Calculated properties

Crystal & Case & Functional & Remark & ¹⁷O quadrupolar coupling constant C_Q [MHz] & Asymmetry ηQ of the quadrupole coupling tensor \\
\hline
underdense amorphous InGaZnO₄ of density 5.24 g/cm³ & O atom (bonded to 1 In, 1 Ga and 2 Zn; 3.28 Å from the defect) at an O vacancy (charge +2; the missing O was bonded to 1 Ga and 2 Zn; nearest metals Zn at 2.1 Å, Zn at 3.1 Å, Zn at 3.3 Å, Zn at 3.4 Å and In at 3.4 Å) & r2SCAN & such values missed their lab check; a learned potential made the glass; includes a lasting rearrangement of the glass & 1.16 & 0.30 \\